Computed values

| formula | case | functional | remark | result |
|---|---|---|---|---|
| clean W(110) surface | MoCl5 adsorbed on a full inhibitor layer of phenylphosphonic acid (bound by PhPO3H2 → PC6H6O3* + ½ H2; 2.0 per nm²), supercell area 1.48 nm², p_gas = 10 Pa | transition-state theory on r2SCAN+rVV10 | not checked against measurements; the adsorbed precursor is ionized, so this holds only at about one per cell; with estimated vibrations | log10 of the fractional coverage of physisorbed or chemisorbed intact molecules in equilibrium with the gas at 400 °C, not counting reactions 0.0 |
| clean Cu(111) surface | HfCl4 adsorbed on a full inhibitor layer of 1,3-diisopropylimidazol-2-ylidene (bound by IiPr → IiPr*; 1.3 per nm²), supercell area 1.48 nm², p_gas = 10 Pa | transition-state theory on rev-vdW-DF2//r2SCAN+rVV10 | not checked against measurements; it binds more strongly between the inhibitors; rates may be too high at low temperature; with estimated vibrations | log10 of the fractional coverage of physisorbed or chemisorbed intact molecules in equilibrium with the gas at 250 °C, not counting reactions -9.0 |
| amorphous HfO2 (6.7 OH per nm²) after chemisorption of molybdenocene dihydride (MoCp2H2) as O-MoH(C5H5)2* at O-H* sites with release of H2 | H2 adsorbed, supercell area 1.19 nm², p_gas = 10 Pa | transition-state theory on ωB97M-V//r2SCAN+rVV10 | not checked against measurements; one patch of a glass that a learned potential made; the reference surface relaxed to a lower form | log10 of the fractional coverage of physisorbed or chemisorbed intact molecules in equilibrium with the gas at 250 °C, not counting reactions -7.7 |
| bare (100) face of TiN | (cyclopentadienyl)tris(dimethylamido)zirconium adsorbed, supercell area 1.16 nm², p_gas = 10 Pa | transition-state theory on r2SCAN+rVV10 | not checked against measurements; crowded by its periodic images | log10 of the fractional coverage of physisorbed or chemisorbed intact molecules in equilibrium with the gas at 250 °C, not counting reactions 0.0 |
| amorphous SiO2 with 4.1 OH per nm² | tricarbonyl(trimethylenemethane)ruthenium adsorbed on a full inhibitor layer of (dimethylamino)dimethyl(octyl)silane (bound by SiMe2(nOct)(NMe2) + H* → SiC10H23* + C2H7N; 2.8 per nm²), less one molecule per cell,, 1.45 nm² cell, gas at 10 Pa | transition-state theory on r2SCAN+rVV10 | not checked against measurements; one patch of a glass that a learned potential made; the reference layer relaxed to a lower form; the slab has a lower form; with estimated vibrations | log10 of the fractional coverage of physisorbed or chemisorbed intact molecules in equilibrium with the gas at 250 °C, not counting reactions -7.7 |
| clean Ru(0001) surface | TiBr4 adsorbed on a full inhibitor layer of butanethiol (bound by BuSH → C4H9S* + ½ H2; 5.7 per nm²), less one molecule per cell,, supercell area 1.57 nm², p_gas = 10 Pa | transition-state theory on optB88-vdW//r2SCAN+rVV10 | not checked against measurements; it binds more strongly between the inhibitors; the adsorbed precursor is ionized, so this holds only at about one per cell; with estimated vibrations | log10 of the fractional coverage of physisorbed or chemisorbed intact molecules in equilibrium with the gas at 400 °C, not counting reactions -5.6 |